Computed values

Task: estimate the r²SCAN+D3(BJ) result for a sheet of Bi5SbS2Te7 (space group Cm) (1 layer).
Answer: electron affinity 4.5 eV

Task: estimate the r²SCAN+D3(BJ) result for a sheet of VTe2 (space group R3m) (1 layer).
Answer: electron affinity 4.9 eV

Task: estimate the N12 result for the (010) face of Mg<sub>2</sub>C<sub>3</sub> (space group #12) (d<sub>slab</sub> = 9.3 Å).
Answer: electron affinity 2.2 eV

Task: estimate the PBEsol+D3(BJ) result for the (010) face of In<sub>3</sub>Al<sub>2</sub>P<sub>3</sub>Sb<sub>2</sub> (space group #8) (d<sub>slab</sub> = 6.3 Å).
Answer: electron affinity 4.6 eV